B1 C7 Cs1 (#38), neutral boron-site vacancy, 36-atom supercell by HSE06@PBE (remark: doubtful: the k-points may have missed a band edge, or a crossing of bands) -> calculated largest energy gap near the Fermi level 1.259 eV, calculated occupied-unoccupied gap 1.259 eV
B1 ZrC, (110) face, 8.3 Å slab by PW91 (remark: doubtful: it includes the strain energy of another functional's geometry) -> γ_surf 3.4 J m⁻² [observed: ZrC (Fm-3m): mean surface energy = 0.9 J/m²]
Cl8 Hf1 Zr1 (#3) by GLLB-SC -> calculated E_g 6.1 eV
Ta1 W1 (#10) by PET-OMat-S (machine-learned potential) -> mean atomic volume 17 A^3/atom
GeSi2C2Sn (P3m1), Bi substituting for Sn (site 2 of 2), 16.7% Bi by r2SCAN+SOC -> near-Fermi-level density of states (DOS, window half-width ≈ 0.4 eV) 0.108 states/eV per atom
Ge1 S4 Sn1 (#156), indium substituting for tin, sublattice concentration 1/4 by MACE-MPA-0+D3(BJ) (machine-learned potential) -> substitutional energy 0.5 eV
Hf1 Te2 (#164) by PBE+D3(BJ) -> near-Fermi-level density of states (DOS, window half-width ≈ 0.2 eV) 0.301 states/eV per atom, avg. Fermi velocity v_F 5.115 10⁵ m/s
Al2 Ga1 In1 O6 (#146) by GGA-PBEsol -> E_f -2.4 eV per atom
Al1 In1 N2 (#26), cadmium substituting for indium, (001) biaxial strain ε_∥ = +0.8% (ordered-cell indexing), 1 of 8 sublattice sites by HSE06+D3(BJ) -> calculated largest energy gap near the Fermi level 1.450 eV, calculated occupied-unoccupied gap 0.575 eV, net spin magnetic moment per cell 0.999 μ_B, largest single-site spin moment (m_max) 0.283 μ_B [observed: Al0.5In0.5N (alloy, wurtzite, P63mc): optical gap = 2.56 eV (film, sputtered on sapphire, degenerate n-type 10^20-10^21 cm-3, Burstein-Moss shifted)]
Mo2 Nb2 S5 Se1 (#6) by r²SCAN -> E_f -1.0 eV per atom
TaNb3N4 (P-6m2), neutral Nb vacancy (site 1 of 2), 32-atom cell by GGA-PBEsol -> near-Fermi-level density of states (DOS, window half-width ≈ 0.4 eV) 0.262 states/eV per atom
hexagonal GeSb2Te4 (R-3m), (10-11) surface, 11.2 Å film by GGA-PBE -> γ_surf 0.2 J m⁻²
HfTiS4 (P2/m), sheet, 2 layers by r²SCAN -> electron affinity χ 5.7 eV
Mn1 Sb4 (#12), (110) face, 7.9 Å slab by RPBE -> near-Fermi-level density of states (DOS, window half-width ≈ 0.2 eV) 0.527 states/eV per atom, spin polarization ratio near the Fermi energy 14.62 %, largest single-site spin moment (m_max) 3.465 μ_B
ScAl5N6 (C2/m), (010) surface, 4.4 Å film by vdW-DF-cx -> calculated E_g 0.0 eV
Ag1 Bi1 In1 (#44), (010) face, 6.3 Å slab by GGA-PBEsol -> WF 4.0 eV